Calculated properties

At the HSE06 hybrid DFT level, the V_{Si}-F_{i} associate in 4H-SiC (P6_3mc) (4H polytype, charge -1, spin 1, on the hexagonal site of Si, about Cs symmetry) (remark: such values missed their lab check; not corrected for spin contamination; values under 150 MHz may be the supercell's) shows a ZFS parameter D (spin-spin only) of 1898 MHz and a magnitude of the zero-field splitting parameter E (spin-spin contribution only) of 148 MHz.